Calculated properties

crystal, symmetry, theory, remark, highest optical phonon frequency at Γ [cm^-1]
AlNiCaSi₂, I4̄m2, PBEsol, without LO-TO splitting, 436